Calculated properties

Crystal  Symmetry  Case  Functional  Remark  Result
TaW4S8Se2  Cm  nanosheet, 2 layers  r²SCAN+D3(BJ)-ATM  -  workfunction 5.73 eV
Ti3CuGa3(001)  C2/m  13.4 Å film  DFT (LDA)  -  workfunction 4.21 eV
SnNi2Se3(0001)  P-3m1  15.2 Å film  DFT-r2SCAN  -  ⟨dNN⟩ 2.423 Å; extent of the slab's atomic coordinates along the surface normal 13.40 Å; minimum nearest-neighbour distance 2.360 Å
BaSrIn(110)  F-43m  8.6 Å film  DFT-HSE06  doubtful: it includes the strain energy of another functional's geometry  γ_surf 0.41 J m-2
Sn2TiO4  P4_2/mbc  cadmium replacing titanium, 1 in 4  DD-r²SCANH  doubtful  total spin moment per cell 0.001 Bohr magnetons
CaCu2O3  Pmmn  gallium replacing copper, 1 in 16  DFT (LDA)  -  mean density of states in a window of roughly ±0.4 eV centred on EF 0.299 states/eV per atom
Ba2TiMnSe6(10-10)  P-3m1  12.0 Å film  DFT-PBEsol  not the ground state  mean density of states in a window of roughly ±0.2 eV centred on EF 0.303 states/eV per atom; spin polarization around the Fermi energy -5.15 %; highest spin moment of any atom 2.681 Bohr magnetons
Sr2SnO4  Cmce  lutetium replacing strontium, 1 in 8  DFT-PBEsol  -  substitutional energy 0.19 eV
InSb5Te9  P3m1  neutral antimony vacancy (site 4 of 5), 45-atom cell  HSE06+D3(BJ)  -  theoretical widest band gap in the vicinity of the Fermi level 0.348 eV; theoretical HOMO-LUMO energy gap ΔEHL 0.000 eV
PbZnTe2  P3m1  nanosheet, 1 layer  GW (G0W0@r²SCAN)  -  theoretical Eg^dir 2.727 eV
BaI4  P-1  -  DFT-HSE06  -  theoretical Eg^dir 2.386 eV
Mg4PtSi2  R-3m  -  PET-MAD-S 1.6 (machine-learned potential)  -  formation energy -0.38 eV/atom
MnRhNiAl(110)  F-43m  6.2 Å film  PBEsol+DMFT  -  theoretical bandgap energy 0.00 eV
CaPb2SnTe2S2  P2/m  -  mBEEF  doubtful: the gap is so narrow that the bands may be inverted  me* 0.18 mₑ
FrRb2Br3(10-10)  P-3m1  4.3 Å film  SG4  doubtful: it includes the strain energy of another functional's geometry  γ_surf 0.17 J m-2
VAu3  P4/nmm  -  DFT-PBEsol  without LO-TO splitting  highest phonon wavenumber at q = 0 (without LO–TO splitting) 267 cm-1
Pt2AgB(11-20)  R3m  9.1 Å film  DFT-r2SCAN  -  ⟨dNN⟩ 2.249 Å; extent of the slab's atomic coordinates along the surface normal 8.000 Å; minimum nearest-neighbour distance 1.975 Å
SrLaFeSnO6  Pc  manganese replacing iron, 1 in 4  AM05  not the ground state; doubtful: it includes the strain energy of another functional's geometry  substitutional energy -0.91 eV
BaSrMgGa2As4  Cm  -  WC  doubtful: it includes the strain energy of another functional's geometry  formation energy -0.76 eV/atom
RuIr3Si2  Pmc21  -  PET-MAD-S 1.6 (machine-learned potential)  -  bulk modulus B 253 GPa
Ag2Ga2S3Te  C2  germanium replacing gallium, 1 in 8  DFT-HSE06  doubtful: it includes the strain energy of another functional's geometry  substitutional energy 2.19 eV
AgZn2BO4(100)  I-42m  11.8 Å film  HSE03  -  theoretical Eg^dir 1.871 eV
Ba2As5P  Cm  -  PET-OMat-S (machine-learned potential)  -  atomic volume 28.5 A^3/atom
Pt7Ag5  Cm  Fe substituting for Pt (site 5 of 7), 1 in 21  MACE-MPA-0 (machine-learned potential)  -  substitutional energy -0.21 eV